Computed values

## rhombohedral Sc2InGaO6 (scandium indium gallium oxide) (R32), 100% unlike-species pairs, R32 ordering
optB88-vdW results
remark: doubtful: it includes the strain energy of another functional's geometry
enthalpy of formation: -2.86 eV/atom

## HfSiO4 (Cmmm)
DFT-PBEsol results
enthalpy of formation: -3.06 eV/atom
experimental value: HfSiO4 (hafnon (zircon structure), I41/amd): formation enthalpy = -2050.6 kJ/mol (298 K, drop solution calorimetry)

## tetragonal Ti-Pt-Cu compound Ti2PtCu (P4/mmm)
DFT-PBE results
enthalpy of formation: -0.47 eV/atom

## Ba2ZrTiO6 (Pmm2)
DFT-PBE results
enthalpy of formation: -3.19 eV/atom

## trigonal PbHgS2 (lead mercury sulfide) (P3m1)
DFT (r2SCAN) results
enthalpy of formation: -0.30 eV/atom

## Zn2SSe (P3m1)
DFT-PBE results
remark: doubtful: it includes the strain energy of another functional's geometry
enthalpy of formation: -0.73 eV/atom

## tetragonal Zn2Ge3Sn3O8 (P4mm)
r²SCAN+rVV10 results
remark: doubtful: it includes the strain energy of another functional's geometry
enthalpy of formation: -1.24 eV/atom

## monoclinic PbSi2N4 (Cc)
PBE+D3 results
remark: doubtful: it includes the strain energy of another functional's geometry
enthalpy of formation: -0.20 eV/atom

## orthorhombic Co-Ni-Cu compound CoNiCu (Fmm2)
PET-OMat-S (machine-learned potential) results
enthalpy of formation: 0.12 eV/atom

## rhombohedral TaWCN (R3m)
LAK results
enthalpy of formation: -0.34 eV/atom

## Ge5Si3 (P3m1)
DFT-PBE results
enthalpy of formation: 0.03 eV/atom

## monoclinic SnGe3Se2Te2 (C2/m)
PET-OMAD-S (machine-learned potential) results
enthalpy of formation: -0.20 eV/atom